DFT results

the gas-phase oxidative addition Ru(CH3)Cp(CO) + CH3CH2I → Ru(C2H5)(CH3)CpI(CO)
functional: transition-state theory with Eckart tunneling on PBE0-D3(BJ)//ωB97X-D3(BJ)
remark: the same calculation in ωB97M-V missed its lab check on rates; may be far slower at low pressure; backside and radical paths weren't searched
log10 k_HPL at 100 °C (k in cm³/molecule/s): -20.7
log10 k_HPL at 200 °C (k in cm³/molecule/s): -19.7
log10 k_HPL at 300 °C (k in cm³/molecule/s): -19.0
log10 k_HPL at 400 °C (k in cm³/molecule/s): -18.5

metathesis reaction MoO₂(CH₃)Cl + Al(CH₃)₃ → MoO₂(CH₃)₂ + Al(CH₃)₂Cl in the gas phase
functional: transition-state theory with Eckart tunneling on PBE0-D3(BJ)//ωB97X-D3(BJ)
remark: not checked against measurements; part of the path wasn't followed, so the barrier may be higher; overstated, as the saddle lies below the reactants
log10 k_HPL at 100 °C (k in cm³/molecule/s): -10.0
log10 k_HPL at 200 °C (k in cm³/molecule/s): -11.0
log10 k_HPL at 300 °C (k in cm³/molecule/s): -11.7
log10 k_HPL at 400 °C (k in cm³/molecule/s): -12.2

metathesis reaction MoH(O)₂Br + SiH₄ → MoH₂(O)₂ + SiH₃Br in the gas phase
functional: transition-state theory with Eckart tunneling on ωB97M-V//ωB97X-D3(BJ)
remark: not checked against measurements
log10 k_HPL at 100 °C (k in cm³/molecule/s): -25.6
log10 k_HPL at 200 °C (k in cm³/molecule/s): -23.0
log10 k_HPL at 300 °C (k in cm³/molecule/s): -21.3
log10 k_HPL at 400 °C (k in cm³/molecule/s): -20.1

the gas-phase protolysis Ti(CH3)Cl3 + (CH3)3CNH2 → Ti((CH3)3CNH)(CH3)Cl2 + HCl
functional: transition-state theory with Eckart tunneling on PBE0-D3(BJ)//ωB97X-D3(BJ)
remark: the same calculation in ωB97M-V missed its lab check on rates
log10 k_HPL at 100 °C (k in cm³/molecule/s): -21.6
log10 k_HPL at 200 °C (k in cm³/molecule/s): -20.3
log10 k_HPL at 300 °C (k in cm³/molecule/s): -19.4
log10 k_HPL at 400 °C (k in cm³/molecule/s): -18.7